{"formula": "CdI2-type magnesium bromide", "case": "nanosheet, layer number N = 1", "xc": "r2SCAN+D3(BJ)", "remark": "doubtful: it includes the strain energy of another functional's geometry", "enthalpy of formation [eV atom⁻¹]": -1.86}
{"formula": "Sn4Se3STe4", "case": "nanosheet", "xc": "MACE-MPA-0 (machine-learned potential)", "enthalpy of formation [eV atom⁻¹]": -0.23}
{"formula": "MgCdZnTe3 (magnesium cadmium zinc telluride)", "sg": "P6_3mc, hexagonal", "xc": "DFT (PBE)", "remark": "doubtful: it includes the strain energy of another functional's geometry", "enthalpy of formation [eV atom⁻¹]": -0.57}
{"formula": "FePTe3", "sg": "C2/m, monoclinic", "case": "nanosheet, layer number N = 1", "xc": "optB88-vdW", "remark": "doubtful: it includes the strain energy of another functional's geometry", "enthalpy of formation [eV atom⁻¹]": 0.24}
{"formula": "Hf-Zr-Ni-Sn compound HfZrNi2Sn2", "sg": "R3m, rhombohedral", "xc": "DFT-LDA", "enthalpy of formation [eV atom⁻¹]": -0.76}
{"formula": "YMoSe3", "sg": "P3m1", "case": "sheet, 1 layer", "xc": "PET-OMat-S (machine-learned potential)", "remark": "doubtful: it includes the strain energy of another functional's geometry", "enthalpy of formation [eV atom⁻¹]": -0.76}
{"formula": "NbWSe4 (niobium tungsten selenide)", "sg": "Cm, monoclinic", "case": "nanosheet, layer number N = 1", "xc": "PBE+D3(BJ)", "enthalpy of formation [eV atom⁻¹]": -0.57}
{"formula": "MoReS4 (molybdenum rhenium sulfide)", "sg": "Cm, monoclinic", "xc": "DFT (PBE)", "remark": "doubtful: it includes the strain energy of another functional's geometry", "enthalpy of formation [eV atom⁻¹]": -0.63}
{"formula": "Ge2HfSi3N8", "sg": "Pm, monoclinic", "xc": "DFT (PBEsol)", "remark": "doubtful", "enthalpy of formation [eV atom⁻¹]": -0.77}
{"formula": "Hf-In compound HfIn", "sg": "Pnma, orthorhombic", "xc": "DFT (PBE)", "remark": "doubtful: it includes the strain energy of another functional's geometry", "enthalpy of formation [eV atom⁻¹]": 0.00}
{"formula": "InAl3N2As2", "sg": "Pm", "xc": "DFT (PBE)", "enthalpy of formation [eV atom⁻¹]": -0.40}
{"formula": "SnGeTeSe", "sg": "Pm, monoclinic", "xc": "PET-MAD-S 1.6 (machine-learned potential)", "remark": "doubtful: it includes the strain energy of another functional's geometry", "enthalpy of formation [eV atom⁻¹]": -0.20}